First-principles data

Al₄CoNi₃ (Cmmm) by PBEsol => a-axis lattice constant 5.674 Å, lattice constant b 11.48 Å, unit cell dimension c 2.856 Å
RuSi₂Sr (P2₁/m) by r2SCAN+rVV10 => volume per atom 19.1 Å³ per atom